Simulation summary

rhombohedral SnPbHf2O6 [R3m] was studied in SevenNet-0 (machine-learned potential), where its K0 equals 118 GPa. Within r²SCAN, PtS [P42/mmc] (+2.25% shear strain between [001] and [100]) is found to have a computed band gap of 0.69 eV. Experiment gives PtS (tetragonal, B17, P42/mmc) a band gap of 0.64 eV (polycrystal, thermal gap, p-type).